Mo2C (Pbcn); WC; volume 12.3 Å³/atom
Ta3Si5C8 (#81); rSCAN; volume 11.7 Å³/atom
Co3Ru3MoTi (#99); DFT (r2SCAN); volume 12.7 Å³/atom
Hf2Zr3Se10 (#139), at 1.5 GPa; DFT-PBE; volume 23.4 Å³/atom